Calculated properties

According to HSE06 on r²SCAN geometries, an O atom (bonded to 2 Ga and 2 Zn; 3.15 Å from the defect) at an O vacancy (charge 0; the missing O was bonded to 2 In, 1 Ga and 1 Zn; nearest metals Ga at 1.5 Å, Zn at 1.8 Å, In at 2.0 Å, In at 2.5 Å and Zn at 3.3 Å) in amorphous InGaZnO₄ cooled from the melt at 3 K/ps (remark: such values missed their lab check; a learned potential made the glass) has a quadrupole coupling C_Q of ¹⁷O of 3.17 MHz.